Calculated properties

1. hydroxylated (101) face of α-cristobalite SiO₂ with 4.9 OH nm⁻² present as single silanols, band of the O-H stretch of weakly hydrogen-bonded OH bonded to Si (one mode per cell) at the reacting site after the step O-H* + SiMe3(NEt2) → O-SiMe2(NEt2)* + CH4, 1.6 nm² surface cell: r2SCAN+rVV10 (remark: such values missed their lab check in r2SCAN+rVV10; the product may have lower forms; rough for a hydrogen-bonded group) anharmonic wavenumber (Morse estimate) 3514 cm-1
2. amorphous InGaZnO₄ surface with 6.9 OH groups per nm², band of the O-H stretch of hydrogen-bonded OH bonded to Ga and In (one mode per cell) at the reacting site after the step O-H* + HfCl4 → O-HfCl3* + HCl, 1.2 nm² surface cell: r2SCAN+rVV10 (remark: such values missed their lab check in r2SCAN+rVV10; one small patch, and a learned potential made the glass; the product may have lower forms; rough for a hydrogen-bonded group) anharmonic wavenumber (Morse estimate) 2967 cm-1
3. β-Si3N4(0001) with 6.0 NH2 and 6.0 NH per nm², band of the N-H stretch of hydrogen-bonded NH2 bonded to Hf and Si (one mode per cell) at the reacting site after the step N-H* + HfBr4 → N-HfBr3* + HBr, 1.5 nm² cell: r2SCAN+rVV10 (remark: such values missed their lab check in r2SCAN+rVV10; the product may have lower forms; rough for a hydrogen-bonded group) anharmonic wavenumber (Morse estimate) 3048 cm-1
4. Ge(100)-(2×1), with one OH and one H on each dimer, and every OH on the same side of the row, band of the O-H stretch of weakly hydrogen-bonded OH bonded to Ge and Hf (one mode per cell) at the reacting site after the step O-H* + HfCl4 → O-HfCl3* + HCl, 1.3 nm² cell: r2SCAN+rVV10 (remark: the product may have lower forms; rough for a hydrogen-bonded group) anharmonic wavenumber (Morse estimate) 3438 cm-1